First-principles data

Crystal	Symmetry	System	Theory	Remark	Result
ordered Mg₀.₁₂₅Zn₀.₈₇₅Se	F4̄3m, no. 216	Sb replacing Se, an ordered alloy, on the 16e site with 4 Zn neighbours at a mean 2.47 Å	r²SCAN with HSE06 band edges + a polaron self-interaction correction	may be too deep; the host's gap may be too narrow; this method missed its lab check	(0/-1) thermodynamic transition level above the valence band edge 1.17 eV; (0/-1) thermodynamic transition level below the conduction band edge 1.32 eV
luzonite-type Ga₀.₇₅Al₀.₂₅As	-	Cu replacing Al, an ordered alloy	DFT-HSE06	less sure for a partly filled d or f shell; this method missed its lab check	(0/-1) thermodynamic transition level above the valence band edge 0.27 eV; (0/-1) thermodynamic transition level below the conduction band edge 1.40 eV; (-1/-2) thermodynamic transition level above the valence band edge 0.72 eV; (-1/-2) thermodynamic transition level below the conduction band edge 0.95 eV
diamond cubic silicon	Fd3̄m, no. 227	In–In complex (In_Si–In_Si), net spin 0 μB at charge 0 and 1 μB at charge -1	DD-r²SCAN	-	(0/-1) thermodynamic transition level above the valence band edge 0.74 eV; (0/-1) thermodynamic transition level below the conduction band edge 0.41 eV
C	Fd-3m	B on C's site next to Ge on C's site, in its lowest form at each charge	DD-r²SCAN	-	(+1/0) thermodynamic transition level above the valence band edge 0.52 eV; pressure coefficient of ε(+1/0) − EV 2 meV/GPa; pressure dependence of the (+1/0) level depth below EC, d(EC − ET)/dP 4 meV/GPa
α-gallium(III) oxide	-	Rh replacing Ga	DFT-HSE06	less sure for a partly filled d or f shell; the host's gap may be too narrow	(+2/+1) thermodynamic transition level above the valence band edge 0.72 eV; (+2/+1) thermodynamic transition level below the conduction band edge 3.92 eV; (+1/0) thermodynamic transition level above the valence band edge 1.62 eV; (+1/0) thermodynamic transition level below the conduction band edge 3.01 eV
zinc-blende gallium phosphide	F4̄3m, no. 216	Ta replacing Ga, net spin 1 μB at charge +1 and 2 μB at charge 0	HISS	this method missed its lab check	(+1/0) thermodynamic transition level above the valence band edge 0.93 eV; (+1/0) thermodynamic transition level below the conduction band edge 1.61 eV
antiferrodistortive STO	-	Cd replacing Ti, net spin 0 μB at charge 0 and 1 μB at charge -1	DFT-HSE06	one charge is never the lowest (negative U); depends on the cell's size; may include a distortion of the host itself	(0/-1) thermodynamic transition level above the valence band edge 1.27 eV; (0/-1) thermodynamic transition level below the conduction band edge 2.08 eV
sphalerite (zinc sulphide)	-	P replacing Zn	DD-RSH-CAM	a charge may not be stable	(-1/-2) thermodynamic transition level above the valence band edge 3.71 eV; (-1/-2) thermodynamic transition level below the conduction band edge 0.38 eV; (-2/-3) thermodynamic transition level above the valence band edge 3.91 eV; (-2/-3) thermodynamic transition level below the conduction band edge 0.18 eV